| Formula | Symmetry | System | Theory | Substitution energy [eV] |
|---|---|---|---|---|
| TiTaV2Ge2 (titanium tantalum vanadium germanide) | P4mm | Ta-site Sc, 1 in 4 | PET-OMat-S (machine-learned potential) | -0.6 |
| MgHgZn2S4 | I-42m | P substituting for S, 1 in 16 | GGA-PBEsol | 2.3 |